| Compound | System | Functional | Remark | Result |
|---|---|---|---|---|
| T-phase (P42/nmc) HfO₂ (001) film with 4 layers of metal ions and vacuum on both sides | indexed on a 3.6 × 3.6 × 5.2 Å cell, with 2 H2O taken up on each face per 25 Å² cell | r2SCAN+rVV10 | not checked against measurements; the film left that phase as it relaxed, and what it became depends on the search | effective coordination number in cation layer 1 from the surface, averaged over both faces 6.6; effective coordination number in cation layer 2 from the surface, averaged over both faces 6.7 |
| substrate-free ZrO₂ film 8 cation layers thick, cut parallel to the (111) plane of the non-polar Pbcn crystal | indexed on a 5.0 × 5.6 × 5.2 Å cell, bare | r2SCAN+rVV10 | not checked against measurements; the Pbcn crystal isn't quite a minimum; it may have no barrier to the lower form; only metastable | effective coordination number in cation layer 1 from the surface, averaged over both faces 4.9; effective coordination number in cation layer 2 from the surface, averaged over both faces 5.8; effective coordination number in cation layer 3 from the surface, averaged over both faces 5.8; effective coordination number in cation layer 4 from the surface, averaged over both faces 5.8 |
| slab model of the orthorhombic Pca21 Hf₀.₅Zr₀.₅O₂ (101) surface (free-standing, 8 cation layers) | polar axis c, Hf and Zr in alternate planes, with 3 × (O replaced by NH) on each face per 37 Å² cell | r2SCAN+rVV10 | not checked against measurements; it may have no barrier to the lower form; only metastable | ECoN in cation layer 1 (numbered from the positive face of the polarization) 5.0; ECoN in cation layer 2 (numbered from the positive face of the polarization) 6.3; ECoN in cation layer 3 (numbered from the positive face of the polarization) 6.7; ECoN in cation layer 4 (numbered from the positive face of the polarization) 6.7; ECoN in cation layer 5 (numbered from the positive face of the polarization) 6.3; ECoN in cation layer 6 (numbered from the positive face of the polarization) 6.6 |
| a free-standing (01-12) film of 4 cation layers cut from α (corundum, R-3c) Ga2O3 | indexed on a 5.0 × 5.0 × 13.4 Å cell, bare | r2SCAN+rVV10 | not checked against measurements | effective coordination number in cation layer 1 from the surface, averaged over both faces 4.7; effective coordination number in cation layer 2 from the surface, averaged over both faces 5.65 |
| a free-standing (11-20) film of 6 cation layers cut from α (corundum, R-3c) Al2O3 | indexed on a 4.8 × 4.8 × 13.0 Å cell, with 1 × (O replaced by 2 F) on each face per 36 Å² cell | r2SCAN+rVV10 | not checked against measurements | effective coordination number in cation layer 1 from the surface, averaged over both faces 5.3; effective coordination number in cation layer 2 from the surface, averaged over both faces 5.8; effective coordination number in cation layer 3 from the surface, averaged over both faces 5.8 |
| a free-standing (001) film of 6 cation layers cut from brookite (Pbca) TiO2 | indexed on a 9.2 × 5.4 × 5.1 Å cell, with 7 H2O taken up on each face per 50 Å² cell | r2SCAN+rVV10 | not checked against measurements | effective coordination number in cation layer 1 from the surface, averaged over both faces 5.5; effective coordination number in cation layer 2 from the surface, averaged over both faces 5.8; effective coordination number in cation layer 3 from the surface, averaged over both faces 5.8 |
| free-standing (110) film of 10 cation layers cut from zinc blende (F-43m) AlN | indexed on a 4.4 × 4.4 × 4.4 Å cell, 2×2 cell, with 3 HF taken up on each face per 54 Å² cell | r2SCAN+rVV10 | not checked against measurements | effective coordination number in cation layer 1 from the surface, averaged over both faces 3.6; effective coordination number in cation layer 2 from the surface, averaged over both faces 4.0; effective coordination number in cation layer 3 from the surface, averaged over both faces 4.0; effective coordination number in cation layer 4 from the surface, averaged over both faces 4.0; effective coordination number in cation layer 5 from the surface, averaged over both faces 4.0 |
| free-standing wz-GaN(101̄0) (bulk space group P6_3mc, thickness of 6 cation layers) | at +2% biaxial strain, bare | r2SCAN+rVV10 | not checked against measurements | effective coordination number in cation layer 1 from the surface, averaged over both faces 3.4; effective coordination number in cation layer 2 from the surface, averaged over both faces 4.0; effective coordination number in cation layer 3 from the surface, averaged over both faces 4.0 |